| crystal | case | theory | remark | d33,f piezo coefficient of a clamped thin film (c-axis direction) [pm/V] |
|---|---|---|---|---|
| Pca2₁ ZrO₂ with Sr on 6.25% and Mo on 6.25% of the cation sites | zero external stress, one Zr₂₈Sr₂Mo₂O₆₄ SQS supercell, one domain, index 1 for the long axis and 3 for the polar axis, pointing along P relative to fluorite | LDA | not checked against measurements; functionals disagree widely | -7.15 |